Calculated properties

With DFT-HSE06, we obtain for interstitial Lu in Lu6Ge4O17 in P2/c a (+/3+) CTL above the VBM of 3.75 eV and a (+/3+) CTL below the CBM of 1.63 eV.